Crystal, Symmetry, Case, Method, Result
GaYSc2N4, "R3m, no. 160", -, CAM-B3LYP, calculated bandgap 4.74 eV
CuCdZr, "P-6m2, no. 187", -, PBEsol, "ρ_0λ averaged over transport directions 13.05 10⁻¹⁶ Ω m²; bulk resistivity × MFP, basal plane 33.03 10⁻¹⁶ Ω m²; (ρλ)_c 5.906 10⁻¹⁶ Ω m²; Hill-averaged Poisson ratio 0.323; longitudinal sound speed in the polycrystalline material 4.510 km/s; aggregate shear-wave velocity V_S 2.304 km/s"
Ta4N2PAs, "P-6m2, no. 187", on the lattice of V4N2PAs, HSE06, calculated bandgap 0.00 eV
PtTiS3Se, "P3m1, no. 156", -, optPBE-vdW, ΔH_f -0.62 eV per atom
Sc4N2O3, C2/m, -, r²SCAN+D3(BJ)-ATM, "orientationally averaged electronic relative permittivity ε_r,∞ 5.400; zero-frequency electronic refractive index (directional average) 2.324"
Sc2SrO4, "Ama2, no. 40", -, rigid-ion Morse (force field), cell volume per atom 18.3 Å³/atom
Sn2Rh, "I4/mcm, no. 140", +1% biaxial strain in the (110) plane, r2SCAN, electronic DOS in a window of about ±0.2 eV centered on the Fermi energy 0.392 states/eV per atom; elastic strain energy 2.453 meV atom⁻¹; direction-averaged in-plane stress σ_ip (positive for tension) 1.954 GPa
In2CuLiTeSe3, "Cm, no. 8", -, r2SCAN, ΔH_f -0.73 eV per atom